Computed values

Compound & Case & Functional & Remark & Stable charge with the Fermi level at the VBM of amorphous Si3N4 [e] & Stable charge with the Fermi level at the CBM of amorphous Si3N4 [e] \\
\hline
O vacancy near the interface of SiO2 on Si3N4 & 4.1 Å into the amorphous SiO2 from interface 2, at a site bonded to 2 Si & HISS & one site in one model; shallow levels aren't counted; includes a wider rearrangement of the stack & 2 & -2 \\